Computed values

| Compound | Space group | System | Functional | Remark | Result |
|---|---|---|---|---|---|
| TiO₂ in its rutile form | - | (111)-oriented film under -2% biaxial strain, space group C2/m | DFT-LDA | not checked against measurements | strain-induced energy change ΔE from the zero-stress state 34.8 meV per formula unit; ½(σ11 + σ22) in the film plane (positive when tensile) -9.6 GPa |
| OH-terminated amorphous Al₂O₃ (7.2 OH nm⁻²) | - | reaction O-H* + SiH2Cl2 → O-SiH2Cl* + HCl, surface cell area 1.11 nm² | r2SCAN+rVV10 | this method missed its lab check on barriers; one patch of a glass that a learned potential made; other bonds change too; the saddle covers only part of the step; the slab has a lower form | ΔETS (vs. separated reactants) -0.92 eV |
| bare Mo(110) | - | reaction [C5H7O2]* + Ru(EtCp)2 → EtCp* + [C5H7O2]Ru(EtCp)* (Ru(EtCp)2 = bis(ethylcyclopentadienyl)ruthenium) at a full inhibitor layer of acetylacetone (enol) (bound by Hacac → C5H7O2* + ½ H2; 3.3 per nm²), less one molecule per cell,, 1.54 nm² cell, gas at 10 Pa | transition-state theory on optB88-vdW//r2SCAN+rVV10 | not checked against measurements; from a constrained structure, not a true saddle; the final products' energy is unknown; the reference layer relaxed to a lower form; with estimated vibrations | base-10 logarithm of the per-site net rate in s⁻¹ at 150 °C, assuming no competing reactions -47.8; base-10 logarithm of the per-site net rate in s⁻¹ at 250 °C, assuming no competing reactions -39.0; base-10 logarithm of the per-site net rate in s⁻¹ at 350 °C, assuming no competing reactions -32.9 |
| amorphous In-Ga-Zn oxide (In:Ga:Zn = 1:1:2) | - | Zn atom (neighbours O at 1.97, 1.98, 2.01 and 2.02 Å; nearest metal Zn at 2.89 Å; 5.1 Å from the defect) at an O vacancy holding one H (charge 0; as H on metal; the missing O was bonded to 2 Ga and 1 Zn; nearest metals Ga at 1.9 Å, Zn at 2.5 Å, Ga at 2.7 Å, Zn at 3.1 Å and Zn at 3.2 Å) | r²SCAN | a learned potential made the glass; this form is never the stable one in HSE06 | s-orbital spin population in the atom's PAW sphere 0.004 electrons; p-orbital spin population in the atom's PAW sphere 0.003 electrons; atomic d spin population ρd within the PAW radius 0.002 electrons |
| bare β-Si3N4(0001) | - | C atom (in CH3; bonded to 3 H, and to Si of the surface) of reacted SiMe3(NMe2) (split into C4H11NSi (on N and Si), H (on N) and CH3 (on Si)), coverage 0.67 per nm² | PBEsol ΔSCF on r2SCAN+rVV10 geometries | its lab check passed, but had no case like this; the surface is metastable, as it has a lower form; other products may be lower | C 1s binding energy (referenced to the vacuum level of the adsorbate-free surface, calibrated to one measured line) 289.22 eV |
| the aqueous equilibrium [GaF3(H2O)3] ⇌ [GaF3(OH)(H2O)2]⁻ + H⁺ | - | - | r2SCAN-D4/SMD//B3LYP-D4 with 12 explicit outer waters | the same calculation in ωB97M-V/SMD missed its lab check; the method's mean absolute error on like measurements is 2.6 log units | ionisation constant pKa at 25 °C 7.9 |
| an O vacancy in amorphous In-Ga oxide (In:Ga = 1:1) | - | 180-atom sample no. 5 | HSE06 + transition-state theory with r2SCAN prefactors | a learned potential made the glass; not checked against measurements | log10 of the effective defect diffusivity in cm²/s at 100 °C, Fermi level at the conduction band minimum, including trapping at charge 0 -14.5; log10 of the effective defect diffusivity in cm²/s at 200 °C, Fermi level at the conduction band minimum, including trapping at charge 0 -11.9; log10 of the effective defect diffusivity in cm²/s at 300 °C, Fermi level at the conduction band minimum, including trapping at charge 0 -10.1; log10 of the effective defect diffusivity in cm²/s at 400 °C, Fermi level at the conduction band minimum, including trapping at charge 0 -8.9 |
| gaseous NiBr | - | name: nickel monobromide | binary-encounter-Bethe (BEB) theory on Hartree-Fock orbitals with an ωB97M-V threshold | not checked against measurements; Hartree-Fock's electronic state may differ from DFT's | 10 eV total electron ionisation (EI) cross-section 0.333 Å²; 12 eV total electron ionisation (EI) cross-section 1.17 Å²; 15 eV total electron ionisation (EI) cross-section 2.39 Å²; 20 eV total electron ionisation (EI) cross-section 4.07 Å²; 30 eV total electron ionisation (EI) cross-section 6.07 Å²; 50 eV total electron ionisation (EI) cross-section 7.61 Å² |
| P_S point defect in suspended monolayer 1T-ZrS₂ | - | - | rev-vdW-DF2 | a carrier spreads over the cell; not checked against measurements | formation energy when neutral (from black P and α-S) 2.84 eV |
| CH₃C(CH₂)CH₃ adsorbed on the Rh(111) surface | - | - | optB88-vdW//rev-vdW-DF2 | the same calculation in rev-vdW-DF2 missed its lab check on binding energies | Gibbs adsorption energy within the harmonic approximation at 200 °C and 10 Pa 0.02 eV; Gibbs adsorption energy within the harmonic approximation at 300 °C and 10 Pa 0.29 eV; Gibbs adsorption energy within the harmonic approximation at 400 °C and 10 Pa 0.55 eV |
| O out-diffusion at Al-terminated Al₃Ti(110) | - | 1.4 O/nm², most stable site at 2.15–5 Å depth → most stable site at depth ≤ 2.15 Å | RPBE on rescaled rev-vdW-DF2 geometries | not checked against measurements | zero-point-exclusive overall barrier height 0.15 eV |
| the gas-phase dissociation RhHF2 → RhHF + F | - | - | r2SCAN-D4//ωB97X-D3(BJ) | not checked against measurements | bond cleavage energy at 0 K 4.30 eV |
| Ga dangling bond with two As and one O back-bond near the Al₂O₃/cation-terminated In₀.₅Ga₀.₅As(001) interface | - | 0.5 Å into the In0.5Ga0.5As from interface 1, the upper cation-terminated (001) face of In0.5Ga0.5As against Al2O3, total charge 0, reaction: Ga• + H2O → Ga-OH + H | LC-ωPBE + transition-state theory with a kT/h prefactor | one path at one site in one model; the dangling bond's spin starts on another atom; the released atom ends up bonded, not free; the reactants have a lower arrangement; not checked against measurements | base-10 logarithm of the zero-point-corrected forward rate in s⁻¹ at 125 °C 3.2; base-10 logarithm of the zero-point-corrected forward rate in s⁻¹ at 400 °C 7.4 |
| Al₂O₃ on the As-terminated (001) face of GaAs | - | As atom (bonded to 1 H at 1.55 Å and 2 Ga at 2.47 to 2.52 Å; 0.7 Å into the GaAs from the interface) in a stack | HSE06 ΔSCF | atoms' shifts narrowly missed their lab check; one small model of the interface | As 3d BE shift (reference: mean peak position inside the GaAs) 0.25 eV |
| an isolated pair of neutral Ne and Br atoms | - | lowest electronic state found, head-on collision, by centre-of-mass energy | scalar-relativistic LDA | not checked against measurements | r_min at 1000 eV 0.4446 Å; r_min at 3000 eV 0.2918 Å |
| substitutional F on the O site in amorphous Ga-Zn-O (Ga:Zn = 1:1) | - | O site originally coordinated by two Ga (1.92, 1.96 Å) and two Zn (2.00, 2.21 Å), Fermi level at the CBM, relative to ½F₂ and ½O₂ | HSE | a learned potential made the glass; not checked against measurements; one site in one model | formation energy at charge +1 -0.21 eV |
| unsupported 8-cation-layer HfO₂ (011) slab cleaved from the monoclinic P21/c phase | - | with 1 adsorbed HF per face in a 37 Å² surface unit cell | one-shot HSE06 on r2SCAN+rVV10 orbitals and geometries | this method missed its lab check; sensitive to the arrangement of H; the k-mesh can miss a band edge | bulk-referenced ionization potential (average of the two surfaces) 8.36 eV |
| Ti_Al at the Σ5 (310)[001] STGB of CsCl-type IrAl | - | Γ = 1/0.85 atoms/nm² | RPBE | not checked against measurements | Rice-Wang change in work of separation per solute atom, solute at its most stable site on either fracture surface (negative if embrittling) -0.08 eV |
| V_O near the a-SiO₂/a-InGaZnO₄ interface | - | layer: amorphous InGaZnO₄, distance from interface 1: 2.2 Å, bonded atoms: 1 Ga + 1 In + 1 Zn | TASK | one site in one model; a lower structure may be missing; the same calculation in HSE06 missed its lab check | effective Hubbard correlation energy U of the defect at charge +1 -1.13 eV |
| Al(Me-amd)(CH3)2 adsorbed on Ru(0001) | - | Me-amd: N,N'-dimethylacetamidinate | detailed balance with unit sticking on r2SCAN+rVV10//rev-vdW-DF2 | the same calculation in rev-vdW-DF2 missed its lab check on binding energies; a bond is so stretched that an adsorbate may be little more than its pieces; some starts fell apart, so it may be short-lived | log10 k_des(200 °C) in s⁻¹ -11.8; log10 k_des(300 °C) in s⁻¹ -5.9; log10 k_des(400 °C) in s⁻¹ -1.8 |
| surface decomposition of SiBrI* to SiBr* + I* on the Si termination of tetragonal-phase WSi₂(112) | - | - | rev-vdW-DF2 | not checked against measurements | reaction energy with each species adsorbed separately -0.29 eV |
| CoSi₂ (111) surface | Fm3̄m | outer planes as cut: Si/Si/Co/Si at depths of 0.0/1.5/2.3/3.1 Å | RPBE//rev-vdW-DF2 | not checked against measurements | surface energy σ (at mid-range chemical potentials) 1.71 J m-2 |
| MnP-type NiSi(010) / rock-salt TiN(001) junction | - | stack order bottom → top, 5:16 coincidence-lattice match, strained by at most 2.4%, twist angle 3° between consecutive crystals' close-packed rows | LAK + Landauer transport | the same calculation in r2SCAN missed its lab check on sharp joins of pure metals; an idealized interface; a lower structure may exist | AR 2.52 fΩ m²; mean electron reflectivity (incidence from the lower NiSi) 53.9 %; mean electron reflection probability for incidence from the upper TiN 77.1 %; specific Landauer conductance (per unit area) 0.2596 ×10¹⁵ S/m² |
| antipolar orthorhombic Pbca ZrO₂ with an uncompensated oxygen-vacancy concentration of 4.69% of O sites | - | unstrained Zr₃₂O₆₁ supercell | r2SCAN+rVV10 | not checked against measurements | relative energy with respect to the ferroelectric Pca2_1 phase -17.7 meV per formula unit |
| AlN(0001), with three F for every four top Al atoms | - | etch step *AlF + HF(g) → *AlF-F + H (on 1 N) (HF splitting its H-F bond), starting coordination of one N at the site: 4 Al at 1.91, 1.91, 1.91, 1.91 Å, A_cell = 1.00 nm² | r2SCAN+rVV10 | the polar slab has an unscreened field; the saddle covers only a later part of the step | Al-F distance at the transition state (a bond that the reaction forms) 1.81 Å; scissile F–H bond length in the transition structure 1.09 Å; lower bound on the magnitude of the TS imaginary frequency 790 cm⁻¹ |
| gaseous Fe(O2CH)2 | - | name: bis(formato)iron | ωB97M-V without VV10//ωB97X-D3(BJ) | not checked against measurements | rotationally averaged electronic polarisability in the static limit 8.42 Å^3 |
| Cl adatom on Al/Ni-terminated NiAl(110) at an initial O coverage of 8.5 nm⁻² | - | supercell area of 0.94 nm² | rev-vdW-DF2 | this method missed its lab check on clean surfaces; the surface itself rearranges; the layer rearranges into a higher form than its reference, and a lower one may exist | E_ads (negative if bound) -3.04 eV; adsorption energy difference from the bare surface (positive if weaker) 0.29 eV |
| GaN | - | oxygen interstitial, charge -1, spin 1/2, about Cs symmetry, nucleus: Ga with 4 N at 1.83 to 1.97 Å, 1.83 Å from the atom with the most spin | HSE | this charge is never the stable one | spin density integrated over the atom's Voronoi cell -0.004 electrons; s-orbital spin population in the atom's PAW sphere -0.005 electrons; p-orbital spin population in the atom's PAW sphere -0.007 electrons; Nd↑ − Nd↓ in the atom's PAW sphere 0.009 electrons |
| non-crystalline In–Ga–Zn oxide with [In]:[Ga]:[Zn] = 2:1:1 | - | In atom (bonded to 5 O; 2.15 Å from the defect) at an O vacancy (charge +2; the missing O was bonded to 2 In, 1 Ga and 1 Zn; nearest metals In at 2.1 Å, Zn at 2.4 Å, Ga at 2.4 Å, In at 2.7 Å and In at 3.5 Å) | LAK on r2SCAN geometries | such values missed their lab check, which had only other elements; a learned potential made the glass; the structure isn't a minimum in HSE06 | ¹¹⁵In quadrupole coupling C_Q (eQV_zz/h) 132 MHz |
| SrHfO₃ in its perovskite form | - | film orientation (001), biaxial strain +2%, space group Pnma (No. 62), pseudocubic frame with a ≤ b, single domain, temperature 0 K, constant strain | r2SCAN+rVV10 with its own Born charges and ε∞ | not checked against measurements | total (electronic + ionic) dielectric constant along a 37.3; static dielectric constant along b 37.3; static permittivity εc 25.0 |
| the gas-phase ion-pair formation e⁻ + SiCpH3 → SiH3⁺ + Cp⁻ + e⁻ | - | - | CCSD(T)//ωB97X-D3(BJ) | not checked against measurements | 0 K thermochemical limit for the reaction 9.30 eV |
| the reaction CCCC* → CCC* + C* on Si-terminated C54-TiSi2(111) | - | - | r2SCAN+rVV10//rev-vdW-DF2 | not checked against measurements; the surface itself rearranges | reaction energy with each species adsorbed separately -0.49 eV |